First-principles data

Crystal & Space group & System & Method & Remark & Result \\
\hline
WH2Cp2 adsorbed on W(110) & - & - & optB88-vdW//rev-vdW-DF2 & the same calculation in rev-vdW-DF2 missed its lab check; some starts fell apart, so it may be short-lived & adsorption energy (negative if bound) -4.80 eV; formation energy (against W(s), CH4(g) and H2(g)) 7.34 eV \\
AlSb & F-43m & interstitial Ru & r2SCAN+rVV10 with HSE06 band edges & a lower state may be missing; spin-orbit coupling matters here, and is left out; less sure for a partly filled d or f shell & transition level above valence band (+1/0) 0.41 eV; transition level below conduction band (+1/0) 1.35 eV \\
reaction RuO(OH)* → RuO$_{2}$* + H* on Ru/Si-terminated CsCl-type RuSi(110) & - & - & r2SCAN+rVV10//rev-vdW-DF2 & the same calculation in rev-vdW-DF2 missed its lab check & activation barrier from the adsorbed reactant 1.37 eV \\
anatase (TiO$_{2}$) & - & Cu dopant on a Ti site, charge +2, spin 5/2, about Cs symmetry, nucleus: O with 2 Ti at 1.92 to 1.94 Å and 1 Cu at 1.93 Å, 1.93 Å from the atom with the most spin & DD-PBE0 on HSE06 geometries & a lower, rearranged state exists & isotropic ¹⁷O hyperfine coupling a -12.4 MHz; axial ¹⁷O hyperfine coupling b (A∥ = a + 2b) -4.54 MHz; quadrupole coupling eQVzz/h of ¹⁷O -4.33 MHz; net spin on the atom (in its Voronoi cell) 0.144 electrons \\
Si-terminated fluorite CoSi2(100) with a flat, clean surface & - & 1×1 surface unit cell & r2SCAN + Boltzmann transport & this method missed its lab check on pure metals; the bare face reconstructs in a wider cell & diffuseness 1 - p of electron scattering (share of drift momentum lost, 0 if specular) 0.060; added resistivity times thickness per surface of a thick film 0.99 μΩ cm nm; diffuseness 1 - p of electron scattering (share of drift momentum lost, 0 if specular) (before relaxation) 0.065; added resistivity times thickness per surface of a thick film (if it were fully diffuse) 16.38 μΩ cm nm \\
gas-phase dissociation In(NHMe) → In + NHMe & - & - & B2GP-PLYP-D3(BJ)//ωB97X-D3(BJ) & not checked against measurements & bond dissociation energy at 0 K 2.75 eV \\
hydrogen interstitial (H_i) in a-In-Ga-Zn-O with In:Ga:Zn = 3:1:2 & - & E$_{F}$ − E$_{CBM}$ = 0, Δμ = 0 with respect to ½H$_{2}$ & HISS & a learned potential made the glass; not checked against measurements & standard deviation over samples of the formation energy at the most stable site (charge +1) 0.09 eV; standard deviation over samples of the formation energy at the most stable site (charge -1, counting only the hydride at -1) 0.22 eV \\
Cl-atom loss on electron ionization of gaseous InFCl$_{2}$ (products: InFCl⁺ + Cl + 2 e⁻) & - & - & CCSD(T)//ωB97X-D3(BJ) & not checked against measurements & thermochemical threshold energy at 0 K 12.17 eV \\
isolated neutral Ar–Bi atom pair & - & lowest-energy state found, classical scattering from the repulsive branch, as a function of c.m. collision energy & scalar-relativistic MP2 & not checked against measurements & momentum-transfer cross section (at 100 eV) 5.08 Å²; momentum-transfer cross section (at 300 eV) 3.04 Å²; momentum-transfer cross section (at 1000 eV) 1.59 Å²; momentum-transfer cross section (at 3000 eV) 0.811 Å² \\
InGaZnO$_{4}$ & P2/m & complex formed by a Zn-on-Ga antisite defect and the H interstitial, Ga and Zn ordered in rows, charge +1, spin 1/2, about C1 symmetry, nucleus: O with 1 Ga at 1.94 Å and 2 Zn at 2.05 to 2.06 Å, with the most spin & r2SCAN on HSE06 geometries & - & quadrupole coupling eQVzz/h of ¹⁷O -5.35 MHz; net spin on the atom (in its Voronoi cell) 0.469 electrons \\
yttrium in place of an tantalum atom in amorphous TaN & - & averaged over sites & RPBE on r2SCAN geometries & not checked against measurements; a learned potential made the glass & substitution energy (against bulk Y and bulk Ta) -0.45 eV \\
hydroxylated α-cristobalite SiO$_{2}$(101) (single silanols, 4.9 OH/nm²) & - & band of the skeletal bend at CH bonded to two C and Hf (the higher in wavenumber of 2 such; 2 modes per cell) at the reacting site after the step O-H* + Hf(MeCp)2Me(OMe) → O-Hf(MeCp)2(OMe)* + CH4, in-plane cell area of 1.6 nm² & rev-vdW-DF2 & not checked against measurements; the product may have lower forms & infrared intensity (per cell, field normal to the surface) 0.2 km/mol \\
HfBr$_{4}$ adsorbed on amorphous Si$_{3}$N$_{4}$ with 4.3 NH$_{2}$ and 4.3 NH per nm² & - & associative (non-dissociative) adsorption at 0.86 nm⁻² & HSE06-D3//r2SCAN+rVV10 & not checked against measurements; one small patch, and a learned potential made the glass; the surface is metastable, as it has a lower form; at best metastable, as a reacted form is lower in r2SCAN+rVV10 & adsorption energy (negative if bound) -2.45 eV \\
pristine NiSi(010) (Pnma, b < a, c) & - & etch step CCl4(g) → CCl2 (on 2 Ni) + 2 Cl (each on 1 Si), where the CCl2 is held only through its Cl, with no bond from its C to the surface (CCl4 breaking its C-Cl bond), surface area of 1.13 nm² per cell & r2SCAN+rVV10 & a far lower form of the product probably exists; a structure isn't fully relaxed; the surface is metastable, as it has a lower form & zero-point correction to the reaction energy (from the separated reactants to the product) -0.03 eV \\
unsupported 6-cation-layer Hf$_{0.5}$Zr$_{0.5}$O$_{2}$ (001) slab cleaved from the tetragonal P42/nmc phase & - & indices defined for lattice constants 3.6, 3.6, 5.2 Å, hafnium and zirconium occupying alternate planes, double-sided adsorption with 2 HF per side in a 26 Å² cell & r2SCAN+rVV10 & not checked against measurements; it may have no barrier to the lower form; sensitive to the arrangement of H; only metastable; the k-mesh can miss a band edge & electron affinity (from the bulk band edge, mean of both faces) 3.23 eV \\
second transition state in the aqueous cleavage of the Si-O bond of Si(OH)3-OGe(OH)3 (a cluster model of SiGe's oxide) by HF & - & 3 further explicit waters, etchant at 1 mol/L, associative path; at this point: H transfer & ωB97M-V/SMD//B3LYP-D4 & - & Si-O Wiberg bond order (bond to the leaving group) 0.46; intrinsic atomic orbital charge on the central Si 1.92 e; intrinsic atomic orbital charge on the leaving O -0.89 e \\
the intermediate in the aqueous cleavage of the Si-H bond of Si(SiH3)F2-H (a cluster model of silicon) by water & - & 3 further explicit waters, in pure water, associative path; at this point: adduct & ωB97M-V/SMD//B3LYP-D4 & - & Si-H Wiberg bond order (bond to the leaving group) 0.86; intrinsic atomic orbital charge on the central Si 1.32 e; intrinsic atomic orbital charge on the leaving H -0.22 e; Si-O Wiberg bond order (new bond) 0.64 \\
the reactant complex of the gas-phase abstraction RuOF4 + SiCl3 → RuOF3 + SiCl3F & - & doublet & ωB97X-D3(BJ) & - & entropy at 298 K and 1 bar relative to the separated reactants -136.4 J/(mol K); total Hirshfeld charge on the first reactant's atoms 0.01 e; net spin population on the first reactant's atoms 0.03 \\
amorphous In-Ga-Zn oxide (In:Ga:Zn = 2:1:1) & - & O atom (bonded to 2 In and 1 Ga at 1.81 to 2.22 Å), defect-free, quenched sample 4 & HSE06 on r2SCAN geometries & such values missed their lab check; a learned potential made the glass & quadrupole coupling C_Q of ¹⁷O 5.05 MHz \\
single W adatom on Mo(110) with 0.25 ML Sn substituted into the top layer & - & - & RPBE & the same calculation in r2SCAN+rVV10 missed its lab check on metal adatoms; the added element's arrangement is assumed & adsorption energy from the free atom (negative if bound) -5.270 eV \\
the reactant complex of the gas-phase oxidative addition Mo(CO)5 + CH3CH2I → Mo(C2H5)I(CO)5 & - & singlet & ωB97X-D3(BJ) & - & C-I distance (bond that the reaction breaks) 2.13 Å; C-I Mayer bond order (bond that the reaction breaks) 1.00; Mo-C distance (bond that the reaction forms) 3.91 Å; Mo-C Mayer bond order (bond that the reaction forms) 0.00; Mo-I distance (bond that the reaction forms) 2.79 Å; Mo-I Mayer bond order (bond that the reaction forms) 0.55 \\
sapphire (Al$_{2}$O$_{3}$) & - & Cu interstitial, charge 0, spin 1/2, about C1 symmetry, nucleus: O with 4 Al at 1.84 to 2.10 Å and 1 Cu at 2.35 Å, 2.1 Å from the atom with the most spin & r2SCAN on HSE06 geometries & this charge is never the stable one; the sign means little, as η is near 1 & quadrupole coupling eQVzz/h of ¹⁷O 2.39 MHz \\
bare Si(001)-2×1 & - & band of the Ge-Si stretch of SiH bonded to two Cl and Ge (mixed with the skeletal bend at SiH bonded to two Cl and Ge; one mode per cell) at the reacting site after the step SiH2Cl2(g) → SiHCl2* + H* (at neighbouring atoms of two dimers in one row (bare Ge and bare Ge)), in-plane cell area of 2.4 nm² & rev-vdW-DF2 & the product may have lower forms & harmonic wavenumber 339 cm-1 \\
4H-SiC & - & complex formed by a P dopant on a Si site and the H interstitial, charge-state-specific ground-state geometry & HSE06 & the pair may not be bound; not checked against measurements & relaxation volume (charge +2, Fermi level at the valence band top) -0.4 Å³; relaxation volume (charge +2, Fermi level at the conduction band bottom) 0.3 Å³; slope of the formation energy with tensile biaxial strain in the (001) plane (charge +2, Fermi level at the valence band top) -47 meV/%; slope of the formation energy with tensile strain under uniaxial stress along [100] (charge +2, Fermi level at the valence band top, minimum over orientations) -44 meV/%; slope of the formation energy with tensile strain under uniaxial stress along [100] (charge +2, Fermi level at the valence band top, maximum over orientations) 1 meV/% \\